First-principles data

Crystal  System  Theory  Remark  Barrier to permeation (highest point of the easiest path through the glass, relative to the free gas) [eV]  Barrier to diffusion (highest point of the easiest path through the glass, relative to the lowest site) [eV]
OSG (SiCOH) with two methyl groups per three Si atoms (modeled as Si₂₇C₁₈O₄₅H₅₄)  one Ne atom, at one cell's bottleneck, centred 1.65 Å from the nearest atom of the undisturbed glass, closest contact Ne to H 2.28 Å  rev-vdW-DF2 on r²SCAN+rVV10 geometries  not checked against measurements; the glass is a bond-switching model; the top is approximate, as no saddle converged  0.11  0.22
normal-density amorphous SiO₂ generated by bond switching  one H2O molecule, at one cell's bottleneck, in a ring of 7 Si and 7 O atoms, centred 2.37 Å from the nearest atom of the undisturbed glass, closest contact H to O 1.72 Å  r²SCAN on r²SCAN+rVV10 geometries  not checked against measurements; the glass is a bond-switching model  0.27  0.68